[optB88-vdW] SnGeSi10 (Pm) (remark: doubtful: it includes the strain energy of another functional's geometry): ΔH_mix relative to GeSi5 (P21/m) and SnSi5 (P21/m) = 5.027 meV atom⁻¹